Calculated properties

A Cl interstitial defect (Cl_i) in magnesium zinc telluride MgZn2Te3 (Cc, #9) was studied in the study of a defect (r²SCAN+rVV10, against HSE06's band edges), where its mid-gap defect formation energy in the most favourable chemical-potential limit equals 1.84 eV and its interstitial E_f at EF = Eg/2 (elemental chemical potential) equals -0.52 eV. W7Rh16TeO48 (Fmmm, #69) was studied in DFT-r2SCAN, where its volume equals 10.8 Å³/atom. Within DFT-r2SCAN, the barium iron nitride Ba3FeN3 (P63/m, #176) is found to have a volume of 22.6 Å³/atom. the strontium tin oxide Sr3Sn2O7 (Cmcm, #63) was studied in DFT-HSE06, where its computed min. direct gap equals 4.21 eV. CsRe6Se8I3 (P21/c) was studied in DFT-HSE06, where its computed bandgap equals 1.74 eV. Nb on Ge's site in Bi2Ge3O9 (P63/m) was studied in the study of a defect in HSE06 (with r²SCAN's lattice and size correction), where its donor level below the CBM (HSE06) equals 1.08 eV, its EA − E_VBM of the defect (HSE06) equals 3.55 eV and its depth of the deepest CTL from the closest band edge (HSE06 hybrid functional) equals 1.08 eV. The (111) surface of YCu6O8 (Fm-3m) was studied in DFT-r2SCAN, where its H adsorption energy (r2SCAN) equals -1.59 eV. Within DFT-r2SCAN, the (100) surface plane of lanthanum nickel tin antimonide LaNi2SnSb (P4/nmm, #129) (spin-restricted) is found to have a surface energy per unit area of 1.06 J/m^2. Within DFT-r2SCAN, CsSrP (P4/nmm) is found to have a net magnetic moment μ of 0.00 μB/atom. Within evGW0 from r²SCAN, the calcium titanium oxide CaTi5O11 (P21/c, #14) is found to have a minimum direct band gap (evGW0) of 4.94 eV. Within DFT-HSE06, the magnesium beryllium niobium oxide Mg15BeNb32O96 (C2, #5) is found to have a computed bandgap of 5.15 eV. Within DFT-r2SCAN, Ta2GeC (P63/mmc, #194) is found to have a volume of 14.1 Å³/atom.